DFT results

Crystal; Case; Method; Remark; Result
CH₃(ads) → CH₂(ads) + H(ads) on the Rh(100) surface; -; harmonic transition-state theory on RPBE//rev-vdW-DF2; -; "log10 of the forward rate constant in s⁻¹ (200 °C) 9.7; log10 of the forward rate constant in s⁻¹ (300 °C) 10.3; log10 of the forward rate constant in s⁻¹ (400 °C) 10.7; log10 of the backward rate constant in s⁻¹ (300 °C, per site at unit coverages) 8.6"
dissociation of adsorbed SiH₃N(CH₃)₂ into adsorbed SiH₂N(CH₃)₂ and H on the Co/Si-terminated CoSi₂(110) surface; -; harmonic transition-state theory on RPBE//rev-vdW-DF2; "an adsorbed state has a lower form, perhaps behind a barrier; it probably has a faster way to split; DFT didn't follow the whole path; the reactant is unbound in this method, so this means little"; "log10 of the forward rate constant in s⁻¹ (200 °C) 11.6; log10 of the forward rate constant in s⁻¹ (300 °C) 11.7; log10 of the forward rate constant in s⁻¹ (400 °C) 11.7"
HCOOH(ads) → HCOO(ads) + H(ads) on Ir(111) at a CO precoverage of 7.8 nm⁻²; in-plane cell area 1.03 nm²; harmonic transition-state theory on RPBE//rev-vdW-DF2; "the layer rearranges into a higher form than its reference, and a lower one may exist; the reactant is unbound in this method, so this means little"; "log10 of the forward rate constant in s⁻¹ (200 °C) 9.0; log10 of the forward rate constant in s⁻¹ (300 °C) 9.7; log10 of the forward rate constant in s⁻¹ (400 °C) 10.2"
loss of NH₃ from Hf(N(CH₃)₂)3(NH₃)* to give Hf(N(CH₃)₂)3* + NH₃* on Hf/N-terminated HfN(100); -; harmonic transition-state theory on r²SCAN+rVV10//rev-vdW-DF2; "the same calculation in rev-vdW-DF2 missed its lab check on barriers; the barrier may be too low, as DFT didn't follow the whole path"; "log10 of the forward rate constant in s⁻¹ (200 °C) 2.4; log10 of the forward rate constant in s⁻¹ (300 °C) 4.2; log10 of the forward rate constant in s⁻¹ (400 °C) 5.5; log10 of the backward rate constant in s⁻¹ (300 °C, per site at unit coverages) -2.5"
the reaction Mo(CH2CHCH2)Cp(CO)2* → Mo(CH2CCH2)Cp(CO)2* + H* on Mo(321) precovered with 1.8 (Cp) per nm²; 1.67 nm² cell; harmonic transition-state theory on optB88-vdW//rev-vdW-DF2; "the same calculation in rev-vdW-DF2 missed its lab check on clean surfaces' barriers; an adsorbate's ring lies on the surface, and has nearly left its metal; it may split as it lands; may be too fast, as any rise to the separated fragments isn't counted"; "log10 of the forward rate constant in s⁻¹ (200 °C) 2.1; log10 of the forward rate constant in s⁻¹ (300 °C) 4.2; log10 of the forward rate constant in s⁻¹ (400 °C) 5.6"
dissociation of adsorbed CHOH into adsorbed HCO and H on the Al/Ru-terminated RuAl(110) surface; -; harmonic transition-state theory on RPBE//rev-vdW-DF2; further bonds break past the saddle; "log10 of the forward rate constant in s⁻¹ (200 °C) 8.9; log10 of the forward rate constant in s⁻¹ (300 °C) 9.7; log10 of the forward rate constant in s⁻¹ (400 °C) 10.3; log10 of the backward rate constant in s⁻¹ (300 °C, per site at unit coverages) 1.9"
the reaction H2* → 2 H* on Ru(10-15) precovered with 3.0 tmm per nm²; 1.35 nm² cell, tmm: trimethylenemethane; harmonic transition-state theory on RPBE//rev-vdW-DF2; "the search may have missed a lower arrangement of the layer; no saddle was found on the path"; "log10 of the forward rate constant in s⁻¹ (200 °C) 12.9; log10 of the forward rate constant in s⁻¹ (300 °C) 13.0; log10 of the forward rate constant in s⁻¹ (400 °C) 13.1; log10 of the backward rate constant in s⁻¹ (300 °C, per site at unit coverages) 8.2; log10 of the reaction probability per collision from the gas (300 °C, if the layer doesn't block it) -2.0"
reaction NiCp(NO)* → Ni(Cp)* + NO* on Ni-terminated δ-Ni2Si(100) (axes b < a < c) precovered with 13.4 Si per nm²; in-plane cell area 1.05 nm²; harmonic transition-state theory on RPBE//rev-vdW-DF2; "an adsorbed state may be short-lived; may be too fast, as any rise to the separated fragments isn't counted"; "log10 of the forward rate constant in s⁻¹ (200 °C) 6.8; log10 of the forward rate constant in s⁻¹ (300 °C) 7.9; log10 of the forward rate constant in s⁻¹ (400 °C) 8.7"